Simulation summary

When AlCl adsorbed on (110)-oriented, Al/Co-terminated CoAl after prior adsorption of 5.5 P atoms per nm² (0.91 nm² cell) is calculated with rev-vdW-DF2, the nearest surface Co distance from adsorbate Al is 2.45 angstrom, the shortest adsorbate-surface Al-Al bond length is 2.57 angstrom, the nearest surface P distance from adsorbate Al is 2.90 angstrom and the d(Al–Cl) in the adsorbate is 2.10 angstrom.